Formula; Space group; System; Method; Remark; Heat of formation [eV/atom]; expt.
tetragonal BaAl2Te4; No. 97; -; rev-vdW-DF2; doubtful: it includes the strain energy of another functional's geometry; -0.9; -
orthorhombic Cd2HgSeTe2; No. 44; -; PET-MAD-S 1.6+D3(BJ) (machine-learned potential); -; -0.5; -
Fe2P-type Pt2Ge; -; -; r2SCAN; -; -0.4; -
rhombohedral ScAlIn2O6; No. 146; -; PBEsol; -; -2.5; -
monoclinic HfTa4C5; No. 12; -; PBEsol; -; -0.8; -
InGa2Al3P6; Cm; -; r2SCAN; doubtful: it includes the strain energy of another functional's geometry; -0.6; -
wurtzite InSb; No. 186; -; LDA; -; -0.1; InSb (zincblende, F-43m): formation enthalpy = -30.5 kJ/mol, or -0.158 eV/atom (300 K)
orthorhombic ordered Sn0.5Si0.5O2; No. 22; -; PBE; -; -2.0; -
Sc4Sb3AsSe8Te4; R3m; -; PET-OMAD-S+D3(BJ) (machine-learned potential); -; -0.8; -
monoclinic InGaNAs; No. 6; -; PBE; -; 0.0; -
rhombohedral SnBiSbTe4; No. 160; -; rVV10; -; -0.2; -
ordered SnS1.5Se0.5; -; atomically thin sheet; r2SCAN+D3(BJ); -; -0.5; -